As2 Ga3 In1 P2 (space group R3m, rhombohedral)
functional: mBEEF
volume: 23.0 Å3/atom

Ga1 Lu3 N1 (space group Pm-3m, cubic)
functional: GGA-PBEsol
bulk modulus B: 108 GPa

Ga2 Mg1 Rh2 Zn1 (space group P-3m1, trigonal)
functional: PET-MAD-S 1.6 (machine-learned potential)
heat of formation: -0.55 eV per atom

NiAs-type BaO (space group P63/mmc), +1.2% uniaxial strain along [1-100]
functional: PBEsol+D3(BJ)+SOC
theoretical minimum direct energy gap: 2.360 eV
experiment: unstrained BaO (NaCl type, Fm-3m): smallest direct gap 3.98 eV (single crystal, 2 K, direct gap at X point)

C1 In1 Ti1 W1 (space group P-6m2, hexagonal)
functional: PET-OMAD-S (machine-learned potential)
GH: 84.50 GPa
VRH Young's modulus: 215.1 GPa
single-crystal elastic constant C11: 266.0 GPa
single-crystal elastic constant C12: 99.96 GPa
single-crystal elastic constant C13: 106.7 GPa
single-crystal elastic constant C33: 260.2 GPa

bismuthinite (Bi2S3), under biaxial strain of -0.75% in the (100) plane
functional: r2SCAN+D3(BJ)
lowest zone-center optical phonon frequency (negative if imaginary): 19.68 cm⁻¹

Co4 Nb1 Ta4 W2 Zr1 (space group Amm2, orthorhombic), +1.5% equibiaxial strain in (001), other strain components zero
functional: DFT-LDA
density of states N(E) averaged over approximately EF ± 0.4 eV: 0.998 states/eV per atom

Al6 Ga2 Mn1 (space group P-62m, hexagonal)
functional: HSE
heat of formation: 0.10 eV per atom

NaCl-type SrO, external pressure of 16 GPa
functional: LDA (VWN)
effective mass of electrons: 0.47 m₀
experiment: SrO (Fm-3m) at ambient pressure: electron mass 0.77 m_e (polaron, Hall mobility)

Pt1 Ru4 Ti1 (space group F-43m, cubic)
functional: GGA-PBEsol
volume: 14.7 Å3/atom

Cd2 Hg1 Mg2 Te5 (space group Imm2, orthorhombic), under biaxial strain of +0.8% in the (100) plane
functional: ωB97X
remark: doubtful: the k-mesh, or the interpolation on it, may be too coarse
theoretical minimum direct energy gap: 6.260 eV

K3NaMoWO8 (space group P3m1), +1% uniaxial strain along [11-20]
functional: HSE
volumetric mass density: 3.663 g/cm³
mean transverse strain ε_trans: -0.219 %

Ga4 Y1 Zn3 (space group P4/mmm, tetragonal)
functional: PET-OMat-S (machine-learned potential)
volume: 18.7 Å3/atom

Al1 Cd1 Li1 Te3 (space group Cm, monoclinic)
functional: GAM
lowest zone-center optical phonon frequency (negative if imaginary): 41.72 cm⁻¹

As2S3 (space group C2/m)
functional: DFT-LDA
theoretical minimum direct energy gap: 0.856 eV
experiment: As2S3 (phase not stated): smallest direct gap 2.8 eV (single crystal, absorption)

Au1 La2 (space group P-3m1, trigonal)
functional: HSE
theoretical energy gap: 0.00 eV

Zr3HfCN3 (space group I4mm)
functional: GGA-PBEsol
ρ(300 K): 13.3 micro-ohm cm

V5Mo (space group P-3m1), +2.4% biaxial strain in the (0001) plane
functional: HISS
remark: doubtful: it relaxed to a cell whose proportions differ from the given one's by over 8%
lowest zone-center optical phonon frequency (negative if imaginary): 155.2 cm⁻¹

Ge3 Ti2 Zn1 (space group Amm2, orthorhombic), under biaxial strain of -1% in the (100) plane
functional: r²SCAN
remark: without LO-TO splitting
highest optical phonon frequency at Γ: 314 cm⁻¹

MoSi2-type AlAu2
functional: r2SCAN+SOC
volume: 16.3 Å3/atom

In1 Mg1 Zr2 (space group Cmmm, orthorhombic)
functional: DFT-LDA
density of states N(E) averaged over approximately EF ± 0.4 eV: 0.848 states/eV per atom

Ba4Y3LuO10 (space group Cm), -1% biaxial strain in the (010) plane
functional: PET-OMat-S (machine-learned potential)
E_strain: 1.627 meV atom⁻¹
average in-plane stress (σxx + σyy)/2 (tensile > 0): -1.381 GPa

Ca1 H1 In1 Si1 (space group P3m1, trigonal), same cell size and shape as CaInGeH
functional: GGA-PBEsol
theoretical energy gap: 0.25 eV

Ge1 Lu2 Rh3 (space group R-3m, rhombohedral)
functional: r²SCAN
ρ(300 K): 30.0 micro-ohm cm

InAl5AsSb5 (space group P3m1), +3% biaxial strain in the (11-20) plane, other dimensions held
functional: HSE
theoretical minimum direct energy gap: 0.818 eV
E_strain: 21.09 meV atom⁻¹
average in-plane stress (σxx + σyy)/2 (tensile > 0): 3.622 GPa

Sr2ZrO3F2 (space group P4/nmm)
functional: GGA-PBEsol
remark: without LO-TO splitting
highest optical phonon frequency at Γ: 745 cm⁻¹

Mo1 O6 Zn3 (space group R3, rhombohedral), under biaxial strain of +2% in the (0001) plane
functional: r²SCAN
remark: doubtful: two programs disagree under PBEsol
lattice parameter c: 14.23 Å
out-of-plane strain normal to (0001): 2.368 %

MgZn3S2SeTe (space group Pm)
functional: r²SCAN
effective mass of electrons: 0.17 m₀

Ta2NbWSe6 (space group R3)
functional: DFT-LDA
density of states N(E) averaged over approximately EF ± 0.2 eV: 0.650 states/eV per atom

Mg4 S1 Te3 (space group R3m, rhombohedral)
functional: HSE
theoretical energy gap: 2.66 eV

Ag8 Pd1 (space group I4/mmm, tetragonal)
functional: HSE
density of states N(E) averaged over approximately EF ± 0.2 eV: 0.219 states/eV per atom

skippenite (Bi2Se2Te) (space group R-3m), -1.5% biaxial strain in the (0001) plane
functional: PET-OMat-S+D3(BJ) (machine-learned potential)
lowest zone-center optical phonon frequency (negative if imaginary): 43.95 cm⁻¹